Computed values

| formula | system | method | remark | effective correlation energy U (negative for negative-U behavior), charge state +1 [eV] | effective correlation energy U (negative for negative-U behavior), charge state 0 [eV] | effective correlation energy U (negative for negative-U behavior), charge state -1 [eV] |
|---|---|---|---|---|---|---|
| interstitial C near the interface of SiO2 on 4H-SiC(1-100) | 1.0 Å into the amorphous SiO2 from interface 2, bonded to 1 C + 1 O at charge +2, bonded to 1 C + 1 O + 1 Si at charge -2 | DFT-HSE06 | one site in one model; includes a wider rearrangement of the stack; the defect moves or rebonds away from this site; not converged with the cell's size; this method missed its lab check | -0.38 | 3.96 | 0.10 |